First-principles data

ωB97M-V//ωB97X-D3(BJ) gives the gas-phase dissociative electron attachment e⁻ + AlHMeCl → AlHMe⁻ + Cl (remark: not checked against measurements) a thermochemical reaction threshold ΔE(0 K) of 4.33 eV.